{"compound": "LN-type ZnSnO3", "system": "F incorporated on the O sublattice (F_O)", "method": "hybrid DFT (HSE06)", "(0/+1) charge transition level above the VBM [eV]": 3.13, "(0/+1) charge transition level below the CBM [eV]": 0.01}
{"compound": "chalcopyrite ZnSiP2", "space_group": "I-42d", "system": "interstitial Si", "method": "hybrid DFT (HSE06)", "(0/+2) charge transition level above the VBM [eV]": 1.12, "(0/+2) charge transition level below the CBM [eV]": 0.87, "(-1/0) charge transition level above the VBM [eV]": 1.87, "(-1/0) charge transition level below the CBM [eV]": 0.12}
{"compound": "CdZnS2", "space_group": "No. 33", "system": "Li incorporated on the Zn sublattice (Li_Zn)", "method": "r2SCAN with HSE06 band edges", "remark": "further charges may be stable", "(-1/0) charge transition level above the VBM [eV]": 0.40, "(-1/0) charge transition level below the CBM [eV]": 2.29}
{"compound": "cubic ScF3", "system": "Ti incorporated on the Sc sublattice (Ti_Sc)", "method": "r2SCAN with HSE06 band edges", "(0/+1) charge transition level above the VBM [eV]": 5.61, "(0/+1) charge transition level below the CBM [eV]": 3.19, "(-1/0) charge transition level above the VBM [eV]": 7.68, "(-1/0) charge transition level below the CBM [eV]": 1.12}
{"compound": "ZnAlPSe", "space_group": "No. 160", "system": "Al vacancy (V_Al)", "method": "hybrid DFT (HSE06)", "(+2/+3) charge transition level above the VBM [eV]": 0.58, "(+2/+3) charge transition level below the CBM [eV]": 2.34, "(+1/+2) charge transition level above the VBM [eV]": 0.85, "(+1/+2) charge transition level below the CBM [eV]": 2.06, "(-1/+1) charge transition level above the VBM [eV]": 1.12, "(-1/+1) charge transition level below the CBM [eV]": 1.79}
{"compound": "cubic Sc2O3", "system": "Mg incorporated on the Sc sublattice (Mg_Sc)", "method": "PBE0", "remark": "the host may rearrange around Mg_Sc(+1)", "(0/+1) charge transition level above the VBM [eV]": 0.88}
{"compound": "HgCd2Se3", "space_group": "Cc", "system": "Cd vacancy, site 4a at 0.0 0.25 0.5", "method": "hybrid DFT (HSE06)", "(0/+2) charge transition level above the VBM [eV]": 0.49, "(0/+2) charge transition level below the CBM [eV]": 0.45, "(-2/0) charge transition level above the VBM [eV]": 0.56, "(-2/0) charge transition level below the CBM [eV]": 0.38}
{"compound": "PbAs2O6", "space_group": "P-31m", "system": "O vacancy", "method": "DD-RSH-CAM", "remark": "further charges may be stable", "(-2/+2) charge transition level above the VBM [eV]": 3.21, "(-2/+2) charge transition level below the CBM [eV]": 1.75}
{"compound": "AgCd2GaSe4", "space_group": "No. 121", "system": "Si incorporated on the Ga sublattice (Si_Ga)", "method": "hybrid DFT (HSE06)", "(0/+1) charge transition level above the VBM [eV]": 1.43, "(0/+1) charge transition level below the CBM [eV]": 0.01}
{"compound": "alpha-quartz GeO2", "space_group": "No. 152", "system": "Cr incorporated on the Ge sublattice (Cr_Ge)", "method": "r2SCAN with HSE06 band edges", "(+1/+2) charge transition level above the VBM [eV]": 1.38, "(+1/+2) charge transition level below the CBM [eV]": 4.09, "(0/+1) charge transition level above the VBM [eV]": 2.57, "(0/+1) charge transition level below the CBM [eV]": 2.90, "(-1/0) charge transition level above the VBM [eV]": 4.94, "(-1/0) charge transition level below the CBM [eV]": 0.53}
{"compound": "BaPd(SO4)2", "space_group": "No. 12", "system": "H in an interstitial position (H_i)", "method": "DD-RSH-CAM", "(0/+1) charge transition level above the VBM [eV]": 3.53, "(0/+1) charge transition level below the CBM [eV]": 3.18, "(-1/0) charge transition level above the VBM [eV]": 5.98, "(-1/0) charge transition level below the CBM [eV]": 0.73}
{"compound": "SrP3", "space_group": "No. 12", "system": "Ge incorporated on the P sublattice (Ge_P), site multiplicity 4, Wyckoff letter i, coordinates 0.42, 0, 0.13", "method": "DD-RSH-CAM", "(-1/0) charge transition level above the VBM [eV]": 0.04, "(-1/0) charge transition level below the CBM [eV]": 0.94}
{"compound": "HgBeS2", "space_group": "No. 33", "system": "Al incorporated on the Be sublattice (Al_Be)", "method": "DD-RSH-CAM", "(0/+1) charge transition level above the VBM [eV]": 2.93, "(0/+1) charge transition level below the CBM [eV]": 0.02}
{"compound": "Ag2GaAlO4", "space_group": "No. 164", "system": "Sr incorporated on the Ag sublattice (Sr_Ag)", "method": "hybrid DFT (HSE06)", "(0/+1) charge transition level above the VBM [eV]": 2.37, "(0/+1) charge transition level below the CBM [eV]": 0.06}
{"compound": "wurtzite CdTe", "system": "Cd-on-Te antisite (Cd_Te)", "method": "hybrid DFT (HSE06)", "(+1/+2) charge transition level above the VBM [eV]": 1.07, "(+1/+2) charge transition level below the CBM [eV]": 0.55, "(0/+1) charge transition level above the VBM [eV]": 1.13, "(0/+1) charge transition level below the CBM [eV]": 0.48, "(-1/0) charge transition level above the VBM [eV]": 1.56, "(-1/0) charge transition level below the CBM [eV]": 0.05}
{"compound": "GaAlN2", "space_group": "No. 156", "system": "N vacancy (V_N), Wyckoff site 1b, x = 1/3, y = 2/3, z = 0.87", "method": "r2SCAN with HSE06 band edges", "(+2/+3) charge transition level above the VBM [eV]": 0.44, "(+2/+3) charge transition level below the CBM [eV]": 3.77, "(+1/+2) charge transition level above the VBM [eV]": 0.45, "(+1/+2) charge transition level below the CBM [eV]": 3.76, "(0/+1) charge transition level above the VBM [eV]": 3.54, "(0/+1) charge transition level below the CBM [eV]": 0.67}
{"compound": "BaSiF6", "space_group": "R-3m", "system": "Cr on Si's site", "method": "hybrid DFT (HSE06)", "(0/+1) charge transition level above the VBM [eV]": 1.04, "(0/+1) charge transition level below the CBM [eV]": 9.12, "(-1/0) charge transition level above the VBM [eV]": 3.53, "(-1/0) charge transition level below the CBM [eV]": 6.63, "(-2/-1) charge transition level above the VBM [eV]": 8.51, "(-2/-1) charge transition level below the CBM [eV]": 1.65}
{"compound": "BaZnAsF", "space_group": "No. 129", "system": "As-on-F antisite (As_F)", "method": "hybrid DFT (HSE06)", "(0/+1) charge transition level above the VBM [eV]": 0.39, "(0/+1) charge transition level below the CBM [eV]": 0.61}
{"compound": "bixbyite In2O3", "system": "Al–Mo complex (Al_In–Mo_In)", "method": "hybrid DFT (HSE06)", "(+2/+3) charge transition level above the VBM [eV]": 1.68, "(+2/+3) charge transition level below the CBM [eV]": 0.93, "(+1/+2) charge transition level above the VBM [eV]": 2.43, "(+1/+2) charge transition level below the CBM [eV]": 0.18}
{"compound": "Mg2Cd2TeSe3", "space_group": "No. 5", "system": "Ho incorporated on the Cd sublattice (Ho_Cd)", "method": "hybrid DFT (HSE06)", "remark": "4f levels left out", "(0/+1) charge transition level above the VBM [eV]": 2.35, "(0/+1) charge transition level below the CBM [eV]": 0.04}
{"compound": "BaCa5Te6", "space_group": "No. 12", "system": "Ca self-interstitial (Ca_i)", "method": "r2SCAN+rVV10 with HSE06 band edges", "remark": "further charges may be stable", "(+1/+2) charge transition level above the VBM [eV]": 2.12, "(+1/+2) charge transition level below the CBM [eV]": 0.14, "(0/+1) charge transition level below the CBM [eV]": 0.04}
{"compound": "SrCa2Te3", "space_group": "No. 71", "system": "F incorporated on the Te sublattice (F_Te), on the 4j site with fractional coordinates 0.5, 0, 0.17", "method": "r2SCAN+rVV10 with HSE06 band edges", "remark": "further charges may be stable", "(0/+1) charge transition level above the VBM [eV]": 2.29, "(0/+1) charge transition level below the CBM [eV]": 0.04}
{"compound": "Ba4Zr3O10", "space_group": "No. 139", "system": "Ba vacancy (V_Ba), reduced coordinates (0, 0, 0.3), position 4e", "method": "hybrid DFT (HSE06)", "(-1/0) charge transition level above the VBM [eV]": 0.60, "(-1/0) charge transition level below the CBM [eV]": 4.09, "(-2/-1) charge transition level above the VBM [eV]": 0.63, "(-2/-1) charge transition level below the CBM [eV]": 4.06}
{"compound": "cubic GaAs", "system": "B–S complex (B_Ga–S_As)", "method": "hybrid DFT (HSE06)", "(0/+1) charge transition level above the VBM [eV]": 1.19, "(0/+1) charge transition level below the CBM [eV]": 0.16}